Calculated properties

formula & space group & case & functional & result \\
\hline
Al$_{2}$Co$_{3}$V & P4/mmm, #123 & +1.2% uniaxial deformation along [001] & PET-OMat-S (machine-learned potential) & mean atomic volume 12 Å3/atom \\
ordered AlAs$_{0.25}$Sb$_{0.75}$ & P$\bar{4}$m2, #115 & under uniaxial strain of +2% in the [100] direction, other dimensions fixed & r²SCAN & mean nearest-neighbour distance 2.620 angstrom; d$_{min}$(Sb–first shell) 2.664 angstrom; longest Sb bond length in the first coordination shell 2.683 angstrom \\
AuAsS & Pnma, #62 & - & GGA-PBEsol & density of states N(E) averaged over approximately E$_{F}$ ± 0.4 eV 0.204 states/eV per atom; isotropic shear modulus μ (Hill approximation) 9.17 GPa; E$_{VRH}$ 26.34 GPa; Voigt-Reuss-Hill Poisson ratio ν$_{VRH}$ 0.437; speed of sound (longitudinal, polycrystalline) 3.291 km s⁻¹; transverse elastic wave velocity in the polycrystal 1.103 km s⁻¹ \\
LiK$_{3}$Cs$_{2}$F$_{6}$ & C2, #5 & - & HISS & calculated minimum direct energy gap 8.308 eV \\
AgYOSe & P4/nmm, #129 & - & r²SCAN & calculated VBM–CBM gap 1.5 eV \\
SnPb$_{2}$MgTe$_{4}$ & C2/m, #12 & - & r²SCAN & mean atomic volume 32 Å3/atom \\
NiCu4Sn & F-43m & - & MS1 & mean atomic volume 13 Å3/atom \\
AgSi & P21/m & - & r2SCAN-L & calculated VBM–CBM gap 0.0 eV \\